compound	functional	remark	distance to the closest Cl atom at the energetically most favorable site [Å]	height h at the preferred adsorption site, above the top atom of the clean surface [Å]	Bader charge in the ground-state adsorption site [e]	absolute value of the Hirshfeld-projected spin moment on the adatom, most stable site [μB]
single lead adatom on the silicon (100)-(2×1) surface with one chlorine atom bonded to every dimer atom	r2SCAN+rVV10	the adatom is metastable, as it's lower once it enters or rearranges the surface; may depend on the cell and k-mesh	2.92	-0.03	0.81	0.64